[DFT-HSE06] 4H-CSi, silicon-site platinum, at the 2b Wyckoff position with 4 C nearest neighbours, average distance 1.89 Å: closest platinum–carbon distance, charge state +2 = 1.98 angstrom, Pt dopant offset from the lattice site at q = +2 = 0.03 angstrom, closest platinum–carbon distance, charge state +1 = 2.01 angstrom, Pt dopant offset from the lattice site at q = +1 = 0.04 angstrom, closest platinum–carbon distance, charge state 0 = 2.02 angstrom, Pt dopant offset from the lattice site at q = 0 = 0.02 angstrom
[DFT-HSE06] diamond (C), substitutional platinum: closest platinum–carbon distance, charge state +2 = 1.84 angstrom, Pt dopant offset from the lattice site at q = +2 = 0.02 angstrom, closest platinum–carbon distance, charge state +1 = 1.85 angstrom, Pt dopant offset from the lattice site at q = +1 = 0.09 angstrom, closest platinum–carbon distance, charge state 0 = 1.83 angstrom, Pt dopant offset from the lattice site at q = 0 = 0.22 angstrom